Simulation summary

DFT-r2SCAN gives Ni2GeTe(0001) in P3m1, No. 156 (slab: large) a F adsorption energy (r2SCAN) of -0.44 eV. DFT-r2SCAN gives Ru3Ge(001) in P4/mmm, No. 123 (slab: large) a F adsorption energy (r2SCAN) of -0.74 eV. DFT-r2SCAN predicts that Au4Pt2Ti12C9(001) in C2/m, No. 12 (slab: large) has a F adsorption energy (r2SCAN) of 0.14 eV. DFT-r2SCAN gives the (100) surface of Fe7Au2Al in Pmma (slab: large) a F adsorption energy (r2SCAN) of -1.37 eV. DFT-r2SCAN predicts that the (11-20) surface of Pt2Ti4N3 in P-3m1 has a F adsorption energy (r2SCAN) of -2.83 eV. DFT-r2SCAN gives Cu5Sb4Te5(501) in Imm2, No. 44 (slab: large) a F adsorption energy (r2SCAN) of -0.20 eV. DFT-r2SCAN predicts that CrVTi2BC3(010) in Cmcm, No. 63 (slab: large) has a F adsorption energy (r2SCAN) of -0.39 eV. DFT-r2SCAN predicts that Al5Cu2Y(103) in Immm, No. 71 has a F adsorption energy (r2SCAN) of -1.81 eV. DFT-r2SCAN gives Co7Ge2(01-13) in P-3m1, No. 164 a F adsorption energy (r2SCAN) of -0.66 eV. DFT-r2SCAN gives NiCu2O4(100) in C2/m, No. 12 (slab: large) a F adsorption energy (r2SCAN) of 2.27 eV. DFT-r2SCAN gives Hf8PdGe4Te8(0001) in R3m, No. 160 a F adsorption energy (r2SCAN) of 0.35 eV. DFT-r2SCAN predicts that Pt2Ni2Co(0001) in R-3m, No. 166 (slab: large) has a F adsorption energy (r2SCAN) of 1.09 eV. DFT-r2SCAN gives the (001) surface of ScMnFe5InSn5 in Cmmm (slab: large) a F adsorption energy (r2SCAN) of -0.98 eV. DFT-r2SCAN predicts that Sn3Zr4GaTe2Se2(001) in P21/m, No. 11 has a F adsorption energy (r2SCAN) of -0.82 eV. DFT-r2SCAN predicts that Ir2Ti4C3(0001) in P-3m1, No. 164 (slab: large) has a F adsorption energy (r2SCAN) of 0.40 eV. DFT-r2SCAN predicts that Al5Zn2Mo(0001) in P3, No. 143 (slab: large) has a F adsorption energy (r2SCAN) of -0.94 eV. DFT-r2SCAN gives Ti5HfN5(010) in C2/m, No. 12 a F adsorption energy (r2SCAN) of -2.30 eV. DFT-r2SCAN predicts that Al5Ag2Ti(100) in Pmma, No. 51 (slab: large) has a F adsorption energy (r2SCAN) of -1.73 eV. DFT-r2SCAN gives Al8Mn5(31-2) in C2/m, No. 12 a F adsorption energy (r2SCAN) of -1.28 eV. DFT-r2SCAN predicts that Hf5ScMg6N12 in P2/m, No. 10 (slab: large) has a F adsorption energy (r2SCAN) of -0.30 eV. DFT-r2SCAN predicts that TiFeN2(010) in Pnma, No. 62 has a F adsorption energy (r2SCAN) of -0.99 eV. DFT-r2SCAN predicts that PdNi(0001) in R-3m, No. 166 (slab: large) has a F adsorption energy (r2SCAN) of 0.45 eV. DFT-r2SCAN gives AgHf16C12S8(001) in P2/m, No. 10 a F adsorption energy (r2SCAN) of 1.35 eV. DFT-r2SCAN gives Zr2Ge in I4/mcm, No. 140 a F adsorption energy (r2SCAN) of -2.51 eV.